First-principles data

| compound | space group | case | functional | remark | result |
|---|---|---|---|---|---|
| tetragonal TiAg2BeS4 | #121 | -1% uniaxial deformation along [100] | r2SCAN meta-GGA | - | lowest optical phonon at the zone centre (negative if imaginary) 48.19 cm⁻¹ |
| tetragonal GaZn2Ti3 | #123 | - | HSE06 hybrid DFT | - | lowest optical phonon at the zone centre (negative if imaginary) 103.8 cm⁻¹ |
| rhombohedral CuK4RbSb2 | #166 | - | HSE06 hybrid DFT | - | lowest optical phonon at the zone centre (negative if imaginary) 37.87 cm⁻¹ |
| rhombohedral VZr3C2N2 | #166 | - | PET-OMat-S (machine-learned potential) | not the ground state | lowest optical phonon at the zone centre (negative if imaginary) 122.1 cm⁻¹ |
| hexagonal InY2RbS4 | #187 | under biaxial strain of -2% in the (11-20) plane | DFT (PBEsol) | - | lowest optical phonon at the zone centre (negative if imaginary) 47.71 cm⁻¹; mean electronic relative permittivity 6.719; long-wavelength refractive index (mean over directions) 2.592 |
| trigonal Ge3SeTe2 | #156 | - | r2SCAN meta-GGA | - | lowest optical phonon at the zone centre (negative if imaginary) 47.42 cm⁻¹ |
| SrLaAg2Si2 | P-3m1 | on the lattice of SrLaAg2Ge2 | SevenNet-l3i5 (machine-learned potential) | - | lowest optical phonon at the zone centre (negative if imaginary) 71.03 cm⁻¹ |
| double perovskite TaLaCa2O6 | - | - | MACE-MPA-0+D3(BJ) (machine-learned potential) | - | lowest optical phonon at the zone centre (negative if imaginary) -40.32 cm⁻¹ |
| monoclinic Zn2CdSeTe2 | #3 | +1.2% uniaxial deformation along [010] | PET-OMAD-S (machine-learned potential) | - | lowest optical phonon at the zone centre (negative if imaginary) 26.67 cm⁻¹ |
| orthorhombic TaNb3AsBi3 | #25 | - | MACE-MPA-0 (machine-learned potential) | - | lowest optical phonon at the zone centre (negative if imaginary) 30.25 cm⁻¹ |
| rhombohedral Si5C2Ge2Sn | #160 | - | PET-MAD-S 1.6 (machine-learned potential) | - | lowest optical phonon at the zone centre (negative if imaginary) 42.49 cm⁻¹ |
| Zn3Al2S5Se | R3 | -1% biaxial strain in the (0001) plane | r2SCAN meta-GGA | - | lowest optical phonon at the zone centre (negative if imaginary) 78.78 cm⁻¹; mean electronic relative permittivity 5.107; long-wavelength refractive index (mean over directions) 2.260; birefringence (extraordinary less ordinary index) 0.024 |
| L12 Ir3V | - | +3% uniaxial deformation along [001] | HSE06 hybrid DFT | - | lowest optical phonon at the zone centre (negative if imaginary) 75.42 cm⁻¹ |
| monoclinic InSbS4 | #10 | -1.5% uniaxial deformation along [010] | optPBE-vdW | - | lowest optical phonon at the zone centre (negative if imaginary) 67.15 cm⁻¹ |
| orthorhombic Mo5Cu | #65 | - | EAM (force field) | - | lowest optical phonon at the zone centre (negative if imaginary) 149.9 cm⁻¹ |
| Cd4ZnSeTe4 | I-4m2 | - | PET-OMAD-S (machine-learned potential) | - | lowest optical phonon at the zone centre (negative if imaginary) 30.09 cm⁻¹ |
| monoclinic CdZnHgSe3 | #9 | uniaxial strain ∥ [010]: +2%, transverse dimensions constant | DFT (PBEsol) | - | lowest optical phonon at the zone centre (negative if imaginary) 28.72 cm⁻¹ |
| wurtzite MgSe | #186 | under biaxial strain of -1.2% in the (10-10) plane | DFT (PBEsol) | - | lowest optical phonon at the zone centre (negative if imaginary) 52.68 cm⁻¹; mean lattice thermal conductivity at 300 K 14.89 W/(m K); lattice thermal conductivity across the c axis at 300 K 14.03 W/(m K); lattice thermal conductivity along the c axis at 300 K 16.61 W/(m K); mean lattice thermal conductivity at 300 K with a single isotope of each element 15.80 W/(m K) |
| trigonal SbAl3P4 | #156 | - | r2SCAN meta-GGA | - | lowest optical phonon at the zone centre (negative if imaginary) -36.07 cm⁻¹ |
| rhombohedral ZrZnF6 | #148 | uniaxial strain ∥ [0001]: +1.6%, transverse dimensions constant | DFT (PBEsol) | - | lowest optical phonon at the zone centre (negative if imaginary) 30.02 cm⁻¹; mean electronic relative permittivity 2.223; long-wavelength refractive index (mean over directions) 1.491; birefringence (extraordinary less ordinary index) 0.006 |
| α-PbO2-type GeO2 | - | +3.6% [001]/[010] shear strain | rigid-ion Morse (force field) | - | lowest optical phonon at the zone centre (negative if imaginary) 178.1 cm⁻¹ |
| tetragonal AuTiZr | #107 | - | PET-OMat-S (machine-learned potential) | - | lowest optical phonon at the zone centre (negative if imaginary) 104.8 cm⁻¹ |
| tetragonal ScZn2LiO4 | #121 | lattice fixed to that of LiZn2AlO4 | DFT (PBEsol) | - | lowest optical phonon at the zone centre (negative if imaginary) 141.5 cm⁻¹; mean electronic relative permittivity 4.043; long-wavelength refractive index (mean over directions) 2.011; birefringence (extraordinary less ordinary index) 0.011 |
| orthorhombic Li4KCsAsP | #25 | lattice fixed to that of CsRbLi4AsP | r2SCAN meta-GGA | - | lowest optical phonon at the zone centre (negative if imaginary) 46.38 cm⁻¹ |
| Mg2SeTe | R-3m | - | r2SCAN meta-GGA | - | lowest optical phonon at the zone centre (negative if imaginary) 78.07 cm⁻¹; mean lattice thermal conductivity at 300 K 2.603 W/(m K); lattice thermal conductivity across the c axis at 300 K 2.495 W/(m K); lattice thermal conductivity along the c axis at 300 K 2.820 W/(m K); mean lattice thermal conductivity at 300 K with a single isotope of each element 2.635 W/(m K) |
| tetragonal FeTi4 | #87 | under biaxial strain of +1.6% in the (001) plane | HSE06 hybrid DFT | - | lowest optical phonon at the zone centre (negative if imaginary) -48.71 cm⁻¹ |
| tetragonal Ca2TeF2 | #139 | - | r2SCAN meta-GGA | - | lowest optical phonon at the zone centre (negative if imaginary) 93.27 cm⁻¹; mean lattice thermal conductivity at 300 K 4.478 W/(m K); lattice thermal conductivity across the c axis at 300 K 5.072 W/(m K); mean lattice thermal conductivity at 300 K with a single isotope of each element 4.533 W/(m K) |
| orthorhombic TiSiO4 | #30 | - | HSE06 hybrid DFT | - | lowest optical phonon at the zone centre (negative if imaginary) 183.4 cm⁻¹ |
| trigonal Au3PO4 | #164 | - | rVV10 | - | lowest optical phonon at the zone centre (negative if imaginary) -85.87 cm⁻¹ |
| Cs2SeF2Cl4 | I4/mmm | +1.5% uniaxial strain along [110] | r2SCAN meta-GGA | - | lowest optical phonon at the zone centre (negative if imaginary) -28.70 cm⁻¹; mean electronic relative permittivity 2.859; long-wavelength refractive index (mean over directions) 1.691 |
| B2 NiAl | Pm-3m | +4.5% shear strain between [110] and [001] | HSE06 hybrid DFT | - | lowest optical phonon at the zone centre (negative if imaginary) 262.3 cm⁻¹ |
| tetragonal ThSiSe | #139 | +1.5% [110]/[001] shear strain | DFT (PBEsol) | - | lowest optical phonon at the zone centre (negative if imaginary) -149.9 cm⁻¹ |